* gas-phase dissociative attachment (e + TiF<sub>4</sub>(NH<sub>3</sub>) → F + TiF<sub>3</sub>(NH<sub>3</sub>)⁻, anion made up of weakly associated fragments): CCSD(T)//ωB97X-D3(BJ) (remark: not checked against measurements; a ground state's spin is unsure) E<sub>th</sub> (thermochemical, 0 K) 5.38 eV
* amorphous In-Ga-Zn-O (In:Ga:Zn = 2:1:2), O atom (bonded to 2 In and 2 Zn; 3.37 Å from the defect) at an O vacancy holding one H (charge +1; as H on metal; the missing O was bonded to 1 Ga and 3 Zn; nearest metals Zn at 2.0 Å, Zn at 2.2 Å, Ga at 2.3 Å, Zn at 2.7 Å and Zn at 3.3 Å): HSE06 on r2SCAN geometries (remark: such values missed their lab check; a learned potential made the glass) C_Q (e²qQ/h) of ¹⁷O -1.24 MHz
* bilayer of a-HfO<sub>2</sub> on top of a-InGaZnO<sub>4</sub>, O atom (bonded to 1 H at 0.97 Å and 2 Hf at 2.09 to 2.22 Å; bonded to the added H; 6.0 Å into the amorphous HfO2 from the interface) at an O vacancy with added 2 H (charge +4; 5.3 Å into the amorphous HfO2 from the interface) in a stack: r2SCAN ΔSCF on HSE06 geometries (remark: atoms' shifts narrowly missed their lab check; one small model of the interface; includes a wider rearrangement of the stack; the passivant doesn't stay bonded at the defect) oxygen 1s binding energy minus its average over the interior of the amorphous HfO<sub>2</sub> lacking the defect 2.22 eV
* bare bixbyite Y2O3(111), ligand transfer O* + CF4 → O-CF3* + F*, which hands F to a top Y atom (originally bonded to 5 O), 1.94 nm² cell: r2SCAN+rVV10 ZPE correction to the adsorption energy before reaction 0.02 eV
* cubic nickel monoaluminide in Pm-3m, zinc atoms randomly occupying aluminum lattice sites, 11.8 per 100 lattice sites, or 24% of the Al sites: GGA-PBEsol root mean square deviation (RMSD) of atomic positions from the lattice sites 0.02 Å, greatest principal strain in any simulation cell with respect to the perfect crystal of equal volume, uncertain by ≤2 points 0.2 %
* MoOF<sub>4</sub> adsorbed on Mo(110) with a precoverage of 10.7 NH nm⁻², 1.12 nm² cell: rev-vdW-DF2 shortest Mo-Mo bond length at the adsorbate/surface interface 2.81 Å, minimum adsorbate–surface F–Mo distance 2.15 Å, minimum adsorbate–surface O–Mo distance 2.07 Å, maximum Mo–F bond distance in the adsorbate 2.18 Å, d(Mo–O) in the adsorbate 2.09 Å
* dissociation of adsorbed CCH<sub>2</sub>NH<sub>2</sub> into adsorbed CCHNH<sub>2</sub> and H on the Co/Si-terminated CoSi<sub>2</sub>(110) surface: rev-vdW-DF2 (remark: this method missed its lab check) forward barrier E<sub>a</sub>,fwd, referenced to the adsorbed reactant 0.93 eV
* cubic platinum in Fm-3m, (311) cleavage, cut between atomic planes 1.19 Å apart: RPBE on rescaled r2SCAN geometries (remark: not checked against measurements) ideal work of separation to form two surfaces relaxed with (1×1) periodicity 3.09 J m-2, unrelaxed work of separation (both surfaces combined) 3.39 J m-2, critical stress σ<sub>c</sub> for rigid cleavage, estimated at the r²SCAN peak-stress opening 23.4 GPa